Task: estimate the r2SCAN+rVV10 result for the band of the Si-O stretch of OH bonded to Si (mixed with the motion of the slab's own bonds; the higher in wavenumber of 2 such; 2 modes per cell) at the reacting site after the step O-Ru(C5H5)* + HCOOH → O-Ru(O2CH)* + CpH (earlier: RuCp2 binds at O-H and loses Cp as CpH) on α-cristobalite SiO₂(101) with a single-silanol density of 4.9 nm⁻² (1.6 nm² per periodic cell) (remark: the product may have lower forms).
Answer: average length of the bonds undergoing the stretching vibration 1.616 Å, bond-parallel Cartesian force constant k_∥ between the two bonded atoms 29.0 eV/Å² and share of the assigned vibration in the band 65 %